First-principles data

compound, symmetry, measured, functional, static dielectric constant ε0
I1 N3 Rb2, "P4/mbm, #127", -, r²SCAN and r²SCAN+rVV10, 5.5
beta-B2O3, "Cmc21, #36", B2O3 (amorphous): static permittivity = 3.2 (trace sodium oxide impurity), DFT (r2SCAN), 6.2